Within rev-vdW-DF2, a 2D sheet of PtSSe (Cm, #8) (2-layer) (remark: doubtful) is found to have a conduction band minimum below the vacuum level of 4.95 eV.
Within LDA+U, the (001) surface plane of potassium permanganate (KMnO4) (Pnma, #62) (film 3.7 angstroms in thickness) is found to have a conduction band minimum below the vacuum level of 5.08 eV.
A 2D sheet of ordered InTe0.25Se0.375S0.375 was studied in r²SCAN+rVV10 (remark: doubtful), where its conduction band minimum below the vacuum level equals 4.10 eV.
the (100) MgAg2GeO4 surface (I-4, #82) (film 12.5 angstroms in thickness) was studied in HSE12s, where its conduction band minimum below the vacuum level equals 5.22 eV.
Within HSE, the (10-10) Cd5ZnSe6 surface (P31m, #157) (film 12.8 angstroms in thickness) is found to have a conduction band minimum below the vacuum level of 4.08 eV.
Within r²SCAN+D4, the (010) Sr2Bi2O2Te3 surface (C2/m, #12) (film 8.5 angstroms in thickness) is found to have a conduction band minimum below the vacuum level of 3.22 eV.
the (10-10) KRhSe2 surface (P-3m1, #164) (film 16.5 angstroms in thickness) was studied in LDA, where its conduction band minimum below the vacuum level equals 2.99 eV.
the (100) SrTeF6 surface (C2/m, #12) (film 8.9 angstroms in thickness) was studied in LDA, where its conduction band minimum below the vacuum level equals 3.05 eV.
Within N12-SX, the (11-20) BaCuSb surface (P6_3/mmc, #194) (film 4.5 angstroms in thickness) is found to have a conduction band minimum below the vacuum level of 1.96 eV.
The (001) surface of AuBiTe (P213) (10.3 Å film) was studied in HSE, where its conduction band minimum below the vacuum level equals 4.26 eV.
Within HSE06+D3, a 2D sheet of ZrSnS2Se2 (C2/m, #12) (3-layer) is found to have a conduction band minimum below the vacuum level of 6.05 eV.
Within r²SCAN, the (010) surface of Ba4SbBr5 (C2/m) (4.9 Å film) is found to have a conduction band minimum below the vacuum level of 2.30 eV.
The (10-10) surface of GaAl2P3 (P31m) (17.3 Å film) was studied in r²SCAN, where its conduction band minimum below the vacuum level equals 3.77 eV.
Within HSE, a (010) surface slab of calcium magnesium oxide (CaMgO2) (around 9 angstroms thick, outermost magnesium swapped out for copper) is found to have a conduction band minimum below the vacuum level of 2.08 eV.
Within GGA-PBEsol, the (110) elpasolite-type Cs2NaAlF6 surface (film 9.1 angstroms in thickness) is found to have a conduction band minimum below the vacuum level of 1.76 eV.
Within WC, the (11-20) surface of HgInPSe (R3m) (12.6 Å film) is found to have a conduction band minimum below the vacuum level of 4.37 eV.
Within HISS, the (100) Ag2SnS2Te surface (Cmc2_1, #36) (film 12.3 angstroms in thickness) is found to have a conduction band minimum below the vacuum level of 3.88 eV.
The (110) surface of CaSn2S5 (P-1) (7.7 Å film) was studied in GGA-PBEsol, where its conduction band minimum below the vacuum level equals 5.46 eV.
The (001) surface of Pb2CdTe3 (Immm) (13.2 Å film) was studied in GGA-PBEsol, where its conduction band minimum below the vacuum level equals 4.03 eV.
Within r²SCAN+D3(BJ), a 2D sheet of Sn3PtS8 (R-3m, #166) (1 layer thick) is found to have a conduction band minimum below the vacuum level of 4.98 eV.
the (010) IrSiTe surface (P2_1/c, #14) (film 9.4 angstroms in thickness) was studied in HSE, where its conduction band minimum below the vacuum level equals 4.72 eV.
Within SCAN+rVV10, the (11-20) LiVSe2 surface (R3m, #160) (film 6.7 angstroms in thickness) is found to have a conduction band minimum below the vacuum level of 4.81 eV.
A (001) film of LiYbO2 (about 7 Å thick) was studied in GGA-PBEsol (remark: 4f levels left out), where its conduction band minimum below the vacuum level equals 1.41 eV.
Within HSE, the (110) Li4UO5 surface (I4/m, #87) (film 9.5 angstroms in thickness) is found to have a conduction band minimum below the vacuum level of 2.26 eV.